First-principles data

crystal	symmetry	system	theory	remark	result
anatase titania	-	titanium-site gadolinium (Gd(Ti)), sublattice concentration 1/10	r2SCAN meta-GGA	-	substitution energy 2.80 eV
Na4SiCN4	C2/m	-	SevenNet-0 (machine-learned potential)	doubtful	formation energy -0.29 eV per atom
Ga2AlN2P	Imm2	(100) surface, 10.2 Å film	DFT-LDA	-	electron affinity 4.09 eV
Mg3HgO2S2	C2	-	DFT (PBEsol)	-	volume 17.4 Å³ per atom
Pt7Ag2	P-31m	-	EAM (force field)	-	lowest optical phonon at the zone centre (negative if imaginary) 64.50 cm⁻¹
ScZr2Co	Pnma	(001) face, film thickness 8.5 Å	r²SCAN+rVV10	doubtful: it includes the strain energy of another functional's geometry	surface energy 1.96 J/m²
Al7InP8	P-3m1	-	PET-OMat-S (machine-learned potential)	-	volume 16.9 Å³ per atom
FeCo2Pt	P4/mmm	neutral vacant iron site (Va(Fe)), supercell of 32 atoms	DFT (PBEsol)	-	density of states within about 0.4 eV of the Fermi level 1.154 states/eV per atom; spin polarisation near the Fermi level -43.32 %; net spin moment of the cell 48.41 μB; largest spin moment on one atom 2.852 μB
Y2Co4GaGe3	C222	germanium-site aluminum (Al(Ge)) (4-fold site), sublattice concentration 1/9	HISS	doubtful: the cells may differ in a second way, such as a distortion that only some of them made, so their differences needn't come from the stated change	density of states within about 0.4 eV of the Fermi level 0.305 states/eV per atom
MgY2AlN	P4/mmm	neutral magnesium-on-yttrium antisite defect (Mg(Y)), supercell size: 40 atoms, reference: pure elements	r²SCAN+SOC	doubtful: it includes the strain energy of another functional's geometry	formation energy 1.61 eV
InSnBi	I4mm	-	SOGGA	doubtful: it includes the strain energy of another functional's geometry	formation energy 0.00 eV per atom
Ta2Mo5	R-3m	(0001) face, film thickness 12.8 Å	HSEsol+SOC	-	theoretical band gap 0.00 eV
CaVB4	P6/mmm	-	HSE06 hybrid DFT	doubtful: it includes the strain energy of another functional's geometry	formation energy -0.47 eV per atom
YSc5N6	P2/m	-	DFT (PBEsol)	-	formation energy -2.02 eV per atom
Sc2Zr2Ag	I4/mmm	(110) face, film thickness 9.0 Å	r²SCAN+D3(BJ)	-	theoretical band gap 0.00 eV
Y2Sc4Sn3O2	I4/mmm	-	MACE-MPA-0 (machine-learned potential)	-	bulk modulus 82 GPa
CaMgZn2Al	I-4m2	(100) face, film thickness 12.6 Å	r2SCAN meta-GGA	-	mean distance to the nearest neighbour 2.652 Å; distance between the film's outermost nuclei 10.60 Å; shortest distance between two atoms 2.430 Å
Ge2BiGaTe5	R3m	neutral vacant bismuth site (Va(Bi)), supercell of 36 atoms	DFT-LDA	doubtful	density of states within about 0.4 eV of the Fermi level 0.477 states/eV per atom
tetragonal yttrium dicarbide	I4/mmm	carbon-site bromine (Br(C)), sublattice concentration 1/16	r2SCAN meta-GGA	-	substitution energy 2.62 eV
Sr2MoAlO6	Fm-3m	molybdenum-site tantalum (Ta(Mo)), sublattice concentration 1/4	DFT (PBEsol)	-	density of states within about 0.4 eV of the Fermi level 0.313 states/eV per atom; spin polarisation near the Fermi level 51.60 %; net spin moment of the cell 2.763 μB; largest spin moment on one atom 0.525 μB
CoAu2Zn5	I4/mmm	(100) face, film thickness 5.9 Å	r²SCAN+rVV10	-	density of states within about 0.2 eV of the Fermi level 0.382 states/eV per atom
Ca5Sn3H	Fmmm	neutral vacant hydrogen site (Va(H)), supercell size: 36 atoms, reference: pure elements	DFT (PBEsol)	-	formation energy 0.83 eV
Na5HCl4	I4/mmm	(100) surface, 5.9 Å film	HISS	-	theoretical smallest direct gap 4.702 eV
Ca3Cu8Ga3	P-1	neutral copper-on-gallium antisite defect (Cu(Ga)) (4-fold site), supercell size: 28 atoms, reference: pure elements	DFT (PBEsol)	-	formation energy 0.73 eV